Simulation summary

clean Cu(100) surface, etch step CH3F(g) → CH3 (on 2 Cu) + F (on 2 Cu) (CH3F breaking its C-F bond), A = 1.01 nm² per surface cell by r2SCAN+rVV10 => F-C distance at the transition state (a bond that the reaction breaks) 1.98 Å, lower bound on the transition state's imaginary frequency 502 cm-1
bare bixbyite In2O3(111), etch step CHF3(g) → CHF2 (on 1 O) + F (on 2 In) (CHF3 breaking its C-F bond), 1.78 nm² cell by r2SCAN+rVV10 => F-C distance at the transition state (a bond that the reaction breaks) 2.23 Å, lower bound on the transition state's imaginary frequency 487 cm-1
bare wurtzite ZnO(10-10), etch step COF2(g) → COF (on 1 O and 1 Zn) + F (on 2 Zn) (COF2 breaking its C-F bond), 1.34 nm² cell by r2SCAN+rVV10 (remark: the saddle covers only a later part of the step) => F-C distance at the transition state (a bond that the reaction breaks) 1.64 Å
clean Ge(100)-p(2×2) surface with buckled dimers, etch step CH2F2(g) → CH2F (on 1 Ge) + F (on 1 Ge) (CH2F2 breaking its C-F bond), 1.28 nm² slab model by r2SCAN+rVV10 => F-C distance at the transition state (a bond that the reaction breaks) 1.86 Å, lower bound on the transition state's imaginary frequency 470 cm-1